Computed values

| Compound | Symmetry | Case | Functional | Remark | ω_max(Γ) [cm^-1] |
|---|---|---|---|---|---|
| monoclinic Al4PAsSb2 | Cm, No. 8 | - | MACE-MPA-0+D3(BJ) (machine-learned potential) | without LO-TO splitting | 415 |
| tetragonal BaSr2Zr3O9 | P4/mmm, No. 123 | - | MACE-MPA-0 (machine-learned potential) | without LO-TO splitting | 792 |
| tetragonal ThRh2Si2 | I4/mmm, No. 139 | +1.2% (100) biaxial strain | r2SCAN | without LO-TO splitting | 378 |
| rhombohedral CdMgC2S6 | R-3, No. 148 | - | PET-OMat-S (machine-learned potential) | without LO-TO splitting | 877 |
| C15 SrIr2 | - | - | PBE | without LO-TO splitting | 182 |
| cubic Lu4PN3 | Pm-3m, No. 221 | - | PBEsol | without LO-TO splitting | 444 |
| orthorhombic NbWMo5 | Fmm2, No. 42 | - | PET-OMAD-S (machine-learned potential) | without LO-TO splitting | 251 |
| Nb3ZrO8 | Cmmm | - | SevenNet-l3i5 (machine-learned potential) | without LO-TO splitting | 558 |
| trigonal Y3Sc2GaN6 | P3m1, No. 156 | - | PET-OMAD-S (machine-learned potential) | without LO-TO splitting | 614 |
| CdHgTe2 | P3m1 | +1% uniaxial strain along [11-20] | PET-OMAD-S (machine-learned potential) | without LO-TO splitting | 142 |
| Cd2TiSiO6 | Fm-3m | - | MACE-MPA-0+D3(BJ) (machine-learned potential) | without LO-TO splitting | 869 |
| hexagonal ordered ZnS0.5Se0.5 | P6_3mc, No. 186 | +3% (0001) biaxial strain | PET-OMat-S (machine-learned potential) | without LO-TO splitting | 309 |